[r2SCAN] CsNaZnS2 [C2/c]: formation energy = -1.24 eV per atom